DFT results

With HSE06 on r2SCAN geometries, we obtain for an O atom (bonded to 1 In, 1 Ga and 1 Zn; to 1 Ga and 3 Zn without the defect; 1.67 Å from the defect) at interstitial H (charge -1; as a hydroxyl; nearest metals Ga at 2.4 Å, Zn at 2.5 Å, Ga at 2.5 Å, Zn at 2.7 Å and Zn at 2.8 Å) in amorphous phase of InGaZnO₄ (3 K/ps quench) (remark: such values missed their lab check; a learned potential made the glass; it may ionize in a larger cell; metals trap two of the electrons, and in HSE06 such forms are almost never as stable as charge +1; includes a lasting rearrangement of the glass) a quadrupole coupling C_Q of ¹⁷O of 3.92 MHz.